| crystal | space group | case | functional | remark | result | observed |
|---|---|---|---|---|---|---|
| H | P6$_3$/mmc, No. 194 | 1 GPa | HSE06+D3 | doubtful: two programs disagree under rVV10 | calculated E$_g$ (direct) 9.588 eV | H2 (solid, P63/mmc) at ambient pressure: optical gap = 11.1 eV (solid hydrogen, absorption edge, approximate) |
| Rh$_5$Cd | P4/mmm, No. 123 | uniaxial strain ∥ [110]: -1.2% | r2SCAN | - | cell volume per atom 14 Å³ per atom | - |
| ScSbCo$_2$O$_6$ | R3, No. 146 | - | optB86b-vdW | not the ground state | magnetization M 0.6 μB per atom | - |
| MgSO$_4$ | I4$_1$/amd, No. 141 | - | r2SCAN | - | E$_{form}$ -2.1 eV atom⁻¹ | MgSO4 (Cmcm): formation enthalpy = -1284.9 kJ/mol (298 K) |
| COS | R3m | - | r²SCAN+D3(BJ) | - | cell volume per atom 21 Å³ per atom | - |
| Ag2InSn3 | Fmm2 | - | r2SCAN | - | cell volume per atom 23 Å³ per atom | - |
| Zr2N2O | I4/mmm | -0.8% biaxial strain in the (001) plane | r²SCAN0 | - | calculated E$_g$ (direct) 4.221 eV | - |
| Ga$_3$Al$_2$P$_3$N$_2$ | R3m, No. 160 | - | PET-OMAD-S (machine-learned potential) | - | cell volume per atom 16 Å³ per atom | - |
| MgZn$_3$Ge$_4$O$_{12}$ | C2, No. 5 | - | PBEsol | - | average ε$_∞$ 3.986; directionally averaged long-wavelength refractive index 1.997 | - |
| Zr2SbS | R3m | - | r²SCAN+rVV10 | - | density of states within about 0.2 eV of the Fermi energy 0.561 states/eV per atom; mean Fermi velocity ⟨v$_F$⟩ 5.104 10⁵ m/s | - |
| PF$_5$ | P6$_3$/mmc, No. 194 | 1.5 GPa | HSE06+D3 | - | crystal density 2.829 g/cm^3; average distance from each atom to its closest neighbor 1.550 Å; smallest first-neighbour distance of fluorine 1.532 Å; first-shell F bond distance (max.) 1.587 Å | - |
| BaSr$_2$Ga | P4mm, No. 99 | - | PET-OMAD-S (machine-learned potential) | - | VRH shear modulus G 11.07 GPa; aggregate Young's modulus Y (VRH) 26.87 GPa; elastic constant C$_{11}$ 34.28 GPa; elastic constant C$_{12}$ 6.97 GPa; elastic constant C$_{13}$ 9.92 GPa; elastic constant C$_{33}$ 21.01 GPa | - |
| YZn5Sb | P4/mmm | - | HSE06 | - | elastic constant C$_{33}$ 116.1 GPa; elastic constant C$_{44}$ 32.99 GPa; Poisson's ratio (Hill) 0.275; isotropic aggregate V$_P$ 3.990 km s⁻¹; shear sound speed (polycrystalline) 2.224 km s⁻¹; Debye temperature from elastic constants 268.2 K | - |
| chalcopyrite MgGeP$_2$ | - | - | r2SCAN | without LO-TO splitting | ω$_{max}$(Γ) 389 1/cm | - |
| SrCaAu$_2$Al$_2$ | P$\bar{3}$m1, No. 164 | - | PBEsol | - | incompressibility 59 GPa | - |
| PbSn$_3$Se$_2$S$_2$ | Cmmm, No. 65 | - | PET-OMat-S (machine-learned potential) | - | Debye temperature from elastic constants 219.2 K | - |